(0001)-oriented NaBaTaReO$_{6}$ surface (P6$_{3}$mc)
functional: DFT-r2SCAN
remark: may be polar
E$_{surf}$: 1.49 J/m^2

Li2NbN2F (P-3m1), (0001) surface
functional: DFT-r2SCAN
E$_{surf}$: 0.79 J/m^2

(31$\bar{1}$)-oriented Lu$_{2}$VMnC$_{3}$ surface (Cm)
functional: DFT-PBEsol
E$_{surf}$: 1.77 J/m^2

(11$\bar{2}$0)-oriented MoP$_{2}$S$_{2}$ surface (P3m1)
functional: r2SCAN+rVV10
E$_{surf}$: 1.59 J/m^2

monoclinic Ca2O6ReTi(001) surface (P21/c, no. 14)
functional: DFT-r2SCAN
remark: may be polar
E$_{surf}$: 1.45 J/m^2

(201)-oriented TaPtAs surface (Pnma)
functional: DFT-PBEsol
E$_{surf}$: 1.09 J/m^2

Ti8AlC4 (I4/m), (310) surface
functional: DFT-r2SCAN
E$_{surf}$: 2.21 J/m^2

(100)-oriented Mn$_{7}$Ir surface (Fm$\bar{3}$m)
functional: DFT-r2SCAN
E$_{surf}$: 1.97 J/m^2

(103)-oriented BaTi$_{2}$Bi$_{2}$ surface (I4/mmm)
functional: DFT-r2SCAN
E$_{surf}$: 0.58 J/m^2

Re3Al (Pm-3n), (211) surface
functional: DFT-PBEsol
E$_{surf}$: 2.44 J/m^2

(13$\bar{2}$)-oriented W$_{2}$N$_{3}$ surface (Cm)
functional: DFT-r2SCAN
E$_{surf}$: 2.61 J/m^2

(11$\bar{2}$1)-oriented ZrTiVMn$_{3}$ surface (P6$_{3}$mc), NM calculation
functional: DFT-PBEsol
E$_{surf}$: 2.97 J/m^2